Compound; Space group; Method; Plasma frequency [eV]; Rms Fermi velocity [×10⁵ m/s]; Resistivity times mean free path [×10⁻¹⁶ Ω m²]; Lowest plasma frequency [eV]; Highest plasma frequency [eV]; Resistivity times mean free path along best axis [×10⁻¹⁶ Ω m²]
tetragonal Sr2Ag3AuAl4; P-4m2; r2SCAN; 5.25; 7.29; 13.6; 4.21; 5.70; 11.0
tetragonal Pd2CuZn5; I4/mmm; r2SCAN; 7.97; 10.8; 8.61; 7.90; 8.00; 8.34